Calculated properties

compound & symmetry & system & functional & remark & result \\
\hline
LuZn2 & No. 74 & - & r2SCAN & - & computed E_gap 0.00 eV \\
AuBi2Pd3Sb6 & No. 148 & - & r2SCAN & metallic, and in good metals electrons carry most of the heat & Pugh ratio (K/G) 2.60; speed of longitudinal sound waves 3.75 km/s; transverse sound velocity 1.89 km/s; v_m 2.12 km/s; θ_D 218 K; minimum lattice thermal conductivity 0.50 W/(m·K) \\
CuScSrTe3 & No. 11 & - & r²SCAN+rVV10 & - & EFG V_zz (Sr) 1.65 ×10²¹ V/m²; strontium electric field gradient (EFG) asymmetry parameter 0.98; modulus of the strontium nuclear quadrupole coupling e²Qq/h 12.2 MHz; highest nuclear quadrupole resonance frequency of strontium 1.87 MHz; EFG V_zz (Cu) 1.27 ×10²¹ V/m²; copper electric field gradient (EFG) asymmetry parameter 0.31 \\
BaGa2Zn3 & No. 12 & - & r2SCAN & - & optical absorption per unit volume of a small spherical particle in water between 400 and 700 nm 9.6 μm²/μm³; optical absorption per unit volume of a small spherical particle in water between 700 and 1350 nm 4.0 μm²/μm³ \\
Ba3Hf2O9U & No. 164 & - & r²SCAN+U & - & magnetic polarization J 0.10 T \\
MgPt2SrTi & No. 119 & - & r2SCAN & - & bare intraband plasma frequency ħω_p 2.75 eV; lowest bare plasma energy over all polarisations 2.40 eV; lowest plasmon energy ħω_pl 10.02 eV; solar-weighted absorptance of an optically thick sample 49 %; daylight transmittance of a 10 nm film 32 %; width of the hyperbolic region 0.00 eV \\
KO6PtTe & No. 149 & - & r2SCAN & - & magnetization M 0.11 μ_B/atom \\
vanadium dioxide fluoride (VO2F) & No. 1 & - & r2SCAN & - & valence-band separation E_v1 − E_v2 0.24 eV \\
BaS4Y2 & No. 63 & - & r²SCAN+rVV10 & - & CBM effective mass 0.51 m_0 \\
Mg2Pd3Sc3 & No. 193 & - & r2SCAN & - & bare intraband plasma frequency ħω_p 2.99 eV; lowest bare plasma energy over all polarisations 2.85 eV; lowest plasmon energy ħω_pl 10.00 eV; localized surface plasmon resonance quality factor −ε_1/ε_2 at 633 nm 0.64; solar-weighted absorptance of an optically thick sample 36 %; daylight transmittance of a 10 nm film 35 % \\
ordered BaSe0.5S0.5 & No. 166 & - & r²SCAN+rVV10 & - & average Bader volume of Ba 28.1 Å3; average Bader volume of Se 42.7 Å3; average Bader volume of S 38.3 Å3 \\
SmCoGe2 & Cmcm & - & r2SCAN & - & average volume per atom 18.0 Å^3/atom \\
Ba2Ga4Pd3Sn & No. 115 & Sn-119 Moessbauer spectrometry & r2SCAN & - & Sn isomer shift δ (vs. CaSnO3 or SnO2) 1.96 mm/s; tin quadrupole splitting Δ 1.04 mm/s; EFG V_zz (Sn) -12.5 ×10²¹ V/m²; tin electric field gradient (EFG) asymmetry parameter 0.00 \\
Nb2MoIn & P4/mmm & - & r2SCAN & - & shear modulus G 60.7 GPa; modulus of elasticity 162 GPa; Poisson's ratio σ 0.34; theoretical density 9.05 g/cm^3; bulk modulus of elasticity 164 GPa; universal anisotropy 1.3 \\
PbB4O7 & Pmn21 & - & r2SCAN & - & hole effective mass along the a axis 1.5 m_0; hole effective mass along the b axis 2.1 m_0; c-axis hole mass m_h,c 2.5 m_0 \\
BSc5Te4 & No. 87 & - & r2SCAN & - & magnetization M 0.00 μ_B/atom \\
Li2O20P4U3 & No. 2 & - & r2SCAN & - & computed E_gap 2.69 eV \\
La3GaSi & P21/m & - & r2SCAN & - & B_0 36 GPa \\
AgAu5Y6 & No. 65 & - & r2SCAN & - & average volume per atom 23.1 Å^3/atom \\
C21H16ClNO & No. 2 & - & r²SCAN+rVV10 & - & valence-band separation E_v1 − E_v2 0.00 eV \\
Ca2Ga2Zn3 & No. 12 & - & r2SCAN & - & EFG V_zz (Ca) 0.86 ×10²¹ V/m²; calcium electric field gradient (EFG) asymmetry parameter 0.09; modulus of the calcium nuclear quadrupole coupling e²Qq/h 0.845 MHz; highest nuclear quadrupole resonance frequency of calcium 0.181 MHz; EFG V_zz (Ga) 6.20 ×10²¹ V/m²; gallium electric field gradient (EFG) asymmetry parameter 0.98 \\
C9H27Ge4 & R-3 & - & r²SCAN+rVV10 shifted to the HSE06 gap & - & long-wavelength limit of the optical refractive index n_∞ 1.74; ion-clamped dielectric constant 3.04; refractive index at a wavelength of 589 nm 1.78; birefringence Δn at long wavelengths 0.016; birefringence value (Δn) at λ = 589 nm 0.021; Abbe number V_d 27 \\
diamminedichloronickel(II) (Ni(NH3)2Cl2) & No. 12 & - & r²SCAN+U+rVV10 & - & average spin moment per Ni atom including induced moments 2 Bohr magnetons \\
O6SnWZn & No. 163 & - & r2SCAN & - & electron mass m* in the basal (ab) plane 1.8 m_0; electron effective mass m_e* along the c direction 1.0 m_0 \\